Calculations on Ti6CSb2 (space group No. 189) with r2SCAN+SOC yield a near-Fermi-level density of states (DOS, window half-width ≈ 0.4 eV) of 0.827 states/eV per atom.

With DFT-r2SCAN, we obtain for Re at the Si position in SiO2 (space group No. 182) (1 of 12 replaced) (remark: doubtful: the cell's symmetry or starting geometry may have kept it from a lower structure) a substitution energy of 8.36 eV.

With DFT-PBEsol, we obtain for LaNiO3(0 1 0) surface (space group No. 15) (5.4 Å thick) a near-Fermi-level density of states (DOS, window half-width ≈ 0.2 eV) of 0.310 states/eV per atom, a spin polarization near the Fermi level of -26.04 % and a maximum spin magnetic moment on a single atom of 0.698 μB.

With PET-OMAD-S (machine-learned potential), we obtain for HfTiN2 (space group No. 194) an elastic constant C44 of 155.4 GPa, a Poisson's ratio (Voigt–Reuss–Hill average) of 0.240, a polycrystalline P-wave velocity of 6.683 km s⁻¹, an isotropic aggregate VS of 3.909 km s⁻¹ and a Debye temperature (elastic) of 590.6 K.

With DFT-r2SCAN, we obtain for In at the Si position in Mg3ZnSi2O8 (space group No. 164) (1 of 6 replaced) a net μ_spin per cell of 0.999 μB and a maximum spin magnetic moment on a single atom of 0.135 μB.

With DFT-HSE06, we obtain for a neutral S vacancy in NaBaAgSnS4 (space group I-4) (32-atom cell) a calculated max. energy gap near EF of 2.492 eV and a calculated energy gap between occupied and unoccupied states of 2.492 eV.

With DFT-r2SCAN, we obtain for RuZn3(1 0 0) surface (space group No. 139) (5.6 Å thick) a work function φ of 4.50 eV.

Calculations on neutral interstitial O in Lu2O2Se (space group No. 194) (30-atom host supercell, chemical potentials taken from the elemental phases) with DFT-HSE06 (remark: doubtful: it includes the strain energy of another functional's geometry) yield an energy of formation of 0.03 eV.

Calculations on Rb6Na2Au4Bi3Sb (space group No. 8) with DFT-PBEsol yield an atomic volume of 34.8 A^3/atom.

Calculations on Ti3Co2Ga3(10-10) surface (space group No. 189) (5.7 Å thick) with PET-OMat-S (machine-learned potential) yield a specific surface energy of 2.06 J m-2.

Calculations on Al at the Ga position (5-fold site) in SrAu2Ga2 (space group No. 67) (1 of 12 replaced) with DFT-PBEsol yield a near-Fermi-level density of states (DOS, window half-width ≈ 0.4 eV) of 0.419 states/eV per atom.

With DFT-HSE06, we obtain for I substituting for Se (site 5 of 5) in Hg6SSe5 (space group P1) (1 in 10) a calculated energy gap between occupied and unoccupied states of 0.000 eV.